Simulation summary

| crystal | theory | remark | result |
|---|---|---|---|
| Sr0.5Ta0.5O1.07N0.46/4H-SiC interface | r2SCAN with hybrid band edges | a learned potential made the glass | ΔEv (barrier for holes) 1.297 eV |
| TaN(10-10) (P-6m2)/monoclinic Ag2ZnSiO4(010) interface | r2SCAN+rVV10 | - | shortest interatomic distance across the interface 1.93 Å; interface dipole 0.69 eV |
| GaAs0.4375P0.5625/Al0.1875Ga0.8125As0.875P0.125 grown on AlP0.875Sb0.125(110) | HSE06 + SOC | - | Ec(Al0.1875Ga0.8125As0.875P0.125) - Ec(GaAs0.4375P0.5625) -0.062 eV; Ev(GaAs0.4375P0.5625) - Ev(Al0.1875Ga0.8125As0.875P0.125) -0.180 eV; calculated energy gap of GaAs0.4375P0.5625 1.999 eV; calculated energy gap of Al0.1875Ga0.8125As0.875P0.125 1.758 eV |
| ZrNi on Ga2AsP(001) | r2SCAN with HSE06 band edges | this method failed its lab check | Schottky barrier Φn 0.87 eV; Schottky barrier Φp 0.94 eV |
| film of orthorhombic V3B4(001) on tetragonal Ga2Te5(121) | r2SCAN+rVV10 with HSE06 band edges | this method failed a lab check: a barrier's change between two metals on one substrate | Schottky barrier Φn 0.17 eV; Schottky barrier Φp 1.33 eV |
| Na/ZnS(110) Schottky junction | r2SCAN with HSE06 band edges | this method failed a lab check: a barrier's change between two contacts on one III–V crystal; this method failed a lab check: a barrier's change between two nitrides or other such compounds on Si or Ge | Schottky barrier Φn 0.39 eV; Schottky barrier Φp 2.97 eV |
| CuAu(101) deposited on SrHfO3(001) (orthorhombic perovskite type) | r2SCAN+rVV10 | - | equilibrium interface separation deq 1.98 Å |
| Au(001) deposited on BN(0001) (layered boron nitride structure) | r2SCAN+rVV10 with HSE06 band edges | - | Schottky barrier Φn 3.54 eV |
| Pt3Y in contact with HfSiO4 | DFT (r2SCAN) | a learned potential made the glass | work function of the separated electrode 3.389 eV; unrelaxed W_sep 1.606 J m⁻² |
| Fm-3m TiC(100) on P-3m1 Ge2Sb2Te5(0001) | r2SCAN+rVV10 | - | shortest interatomic distance across the interface 3.01 Å; interface dipole 0.13 eV |
| La3Au in contact with SiO2 | r2SCAN with HSE06 band edges | a learned potential made the glass; doubtful | Schottky barrier Φp 6.081 eV |
| Fm-3m Co2FeAl(100) on P4/nmm Bi2OS2(001) | r2SCAN+rVV10 | this method failed a lab check: work of separation | work of interfacial separation 2.53 J m⁻² |